Simulation summary

MS0 gives MgHfZrIn (Pmmm) (remark: doubtful: it includes the strain energy of another functional's geometry) an E$_{mix}$ (ref. MgZr$_2$In and MgHf$_2$In, both P4/mmm) of -3.332 meV atom⁻¹.